Simulation summary

At the PBEsol level, the band of the Si-O stretch of OH bonded to Hf and Si (one mode per cell) at the reacting site before the step O-HfCl3* + glycol → O-HfCl2(OCH2CH2OH)* + HCl (earlier: HfCl4 binds at O-H and loses Cl as HCl) on α-cristobalite SiO2(101) surface with 4.9 single silanol groups per nm² (computational cell 1.6 nm² in area) (remark: such values missed their lab check in r2SCAN+rVV10; less sure, as it couples to atoms that were held) shows a harmonic frequency of 807 cm⁻¹.